## orthorhombic Ba2La2Cu2HgSiO10 (space group Fmm2)
DFT (r2SCAN) results
average volume per atom: 14.4 Å³ per atom

## (As4S4)2(SBr2) (space group P1)
r²SCAN+D4 results
heat of formation: -0.11 eV/atom